Computed values

Formula & Symmetry & Case & Method & Remark & Result & lab value \\
\hline
PtCl2Br2 & P-1 & Te substituting for Br, 1 in 14 & rVV10 & - & a-axis lattice constant 3.798 Å; lattice parameter b 5.657 Å; c-axis length 5.810 Å; average of the 2 shortest interatomic distances from the doping site 2.667 Å; relative change in volume per atom 0.910 % & - \\
HfO2 & P42/nmc & Co substituting for Hf, 6.25% Co & r2SCAN meta-GGA & doubtful & calculated largest E_g near the Fermi energy 2.420 eV & undoped HfO2 (phase not stated): band gap = 5.8 eV \\
MgLa2Al & Fm-3m, no. 225 & - & DFT (PBEsol) & - & density of states within about 0.2 eV of the Fermi energy 0.820 states/eV per atom; mean magnitude of the group velocity on the Fermi surface 2.918 10⁵ m/s & - \\
Y3Rh3In2 & P63/mcm & Ag substituting for In, 1 in 8 & r2SCAN meta-GGA & - & energy of substitution 0.88 eV & - \\
Cd6S5Se & Cm & neutral S interstitial, 24-atom cell & HSE06@PBE & - & calculated largest E_g near the Fermi energy 1.653 eV; calculated ε(lowest unoccupied) − ε(highest occupied) 1.653 eV & - \\
GaGe2Bi & I-42d, no. 122 & - & HSEsol & - & density of states within about 0.2 eV of the Fermi energy 0.041 states/eV per atom & - \\
BaAgInP2 & C2/m, no. 12 & - & HSE12s & - & calculated largest E_g near the Fermi energy 0.682 eV; calculated ε(lowest unoccupied) − ε(highest occupied) 0.682 eV & - \\
Zr4SnPN2(11-20) slab & P-6m2, no. 187 & 6.7-Å-thick slab & DFT (PBEsol) & - & density of states within about 0.2 eV of the Fermi energy 0.560 states/eV per atom & - \\
Fe2PtNi(10-10) slab & R-3m, no. 166 & 4.5-Å-thick slab & HSE06 hybrid DFT & doubtful: it includes the strain energy of another functional's geometry & surface energy per unit area 1.71 J m-2 & - \\
Ni2PtF8 & C2/m, no. 12 & - & GAM & not the ground state; doubtful & directionally averaged hole effective mass (harmonic mean) 8.053 mₑ & - \\
RhSb & - & (001) film, thickness ~10 Å, Bi replacing the outermost Sb atoms & HSE06 hybrid DFT & - & calculated energy band gap 0.00 eV & - \\
CaLa2SnN & P2/m, no. 10 & - & r2SCAN+D3(BJ)-ATM & - & density of states within about 0.4 eV of the Fermi energy 0.447 states/eV per atom & - \\
ScIn2Al3N6 & Cm, no. 8 & neutral Al-on-In antisite defect (Al(In)) (site 1 of 2), 36-atom supercell & RS-DDH & - & calculated largest E_g near the Fermi energy 3.185 eV; calculated ε(lowest unoccupied) − ε(highest occupied) 3.185 eV & - \\
KCd4P3 & R-3m, no. 166 & substitutional Zn on the Cd site (Zn(Cd)) (3-fold site), substitution level 1/16 & r2SCAN+D4 & - & energy of substitution -0.20 eV & - \\
ZrSnTe4 & Imma & (110) surface, 8.4 Å film & DFT (PBEsol) & - & calculated energy band gap 0.00 eV & - \\
MgY2Te4 & I4_1/amd, no. 141 & substitutional Bi on the Te site (Bi(Te)), substitution level 1/16 & DFT (PBEsol) & - & a-axis lattice constant 8.741 Å; c-axis length 12.53 Å; average of the 4 shortest interatomic distances from the doping site 3.044 Å; relative change in volume per atom 0.195 % & - \\
Hf5W & Cmmm, no. 65 & - & r2SCAN-L & - & density of states within about 0.4 eV of the Fermi energy 1.099 states/eV per atom & - \\
BaRh2In & - & (10-10) film, ≈12-Å-thick layer with the outermost Rh substituted by Ir, indices in the ordered crystal's lattice basis & DFT (PBEsol) & - & average nearest-neighbor distance 2.656 Å; geometric thickness (center to center of the outermost atoms) 10.89 Å; distance from a substituent to the closest unsubstituted atom of the slab 2.544 Å & - \\
W4Mo4Cr(010) slab & Fmmm, no. 69 & 4.7-Å-thick slab & MACE-MPA-0 (machine-learned potential) & - & surface energy per unit area 3.43 J m-2 & - \\
Ag5Pb2O6 & P-31m, no. 162 & neutral B in an interstitial position (B(i)), 26-atom cell, μ_i = μ_i(pure element) & DFT-LDA & doubtful: it includes the strain energy of another functional's geometry & E_f -3.32 eV & - \\
NiTa2F12 & P-1 & - & LDA+U & - & net spin moment 0.13 μ_B/atom & - \\
RuTlOCl4 & - & substitutional Se on the Cl site (Se(Cl)) in a sheet, substitution level 1/16 & r2SCAN meta-GGA & - & energy of substitution 1.23 eV & - \\
RuRh2NiAl4(110) slab & P4mm, no. 99 & 8.4-Å-thick slab & SevenNet-0 (machine-learned potential) & - & surface energy per unit area 1.74 J m-2 & - \\
GaBNP & C2/m & sheet, 5 layers & r2SCAN+D3(BJ)-ATM & - & E_vac − E_CBM 3.96 eV & - \\
NbMo4Pt2Cu & P-4m2, no. 115 & substitutional Ag on the Cu site (Ag(Cu)), substitution level 1/4 & DFT (PBEsol) & - & density of states within about 0.4 eV of the Fermi energy 0.765 states/eV per atom & - \\
pyrite-type PbO2 & Pa-3 & Pt substituting for Pb, 1 in 8 & DFT (PBEsol) & - & energy of substitution 0.94 eV & - \\
InGa4PSb4 & R3m, no. 160 & neutral P-on-Sb antisite defect (P(Sb)) (site 3 of 4), 30-atom cell, μ_i = μ_i(pure element) & r2SCAN meta-GGA & - & E_f -0.20 eV & - \\
Al4NPAs2 & Pmm2 & - & vdW-DF3-opt2 & - & density of states within about 0.4 eV of the Fermi energy 0.044 states/eV per atom & - \\
Y6AsN2S2 & C2/m & (110) surface, 15.9 Å film & MS-B86bl & doubtful: it includes the strain energy of another functional's geometry & surface energy per unit area 0.96 J m-2 & - \\
ZrNi2P2 & I4/mmm, no. 139 & substitutional Mo on the Zr site (Mo(Zr)), substitution level 1/5 & r2SCAN meta-GGA & - & a-axis lattice constant 3.676 Å; c-axis length 9.557 Å; average of the 16 shortest interatomic distances from the doping site 2.944 Å; relative change in volume per atom 0.324 % & - \\
HgGaTeI & P3m1, no. 156 & - & MACE-MPA-0+D3(BJ) (machine-learned potential) & - & bulk modulus 27 GPa & - \\
Ta4NbMo3 & Pmmm & neutral Ta vacancy (next to 6 Mo, 2 Nb and 6 Ta), 32-atom cell & r2SCAN meta-GGA & - & mean outward displacement of first-shell atoms from the defect site -0.039 Å; displacement d_max of the most displaced host atom 0.180 Å & - \\